DFT results

regular Si atom (as a self-trapping site) near the interface of SiO2 on Si(110), 4.0 Å into the amorphous SiO2 from interface 2, at a site bonded to 4 O; HSE06 (remark: one site in one model; shallow levels aren't counted); stable charge state throughout the Si band gap 0.00 e